DFT results

At the DFT-LDA level, orthorhombic LaCoIr (space group Imma) (at a pressure of 5 GPa) shows a N(E) within ~0.2 eV of EF of 0.994 states/eV per atom.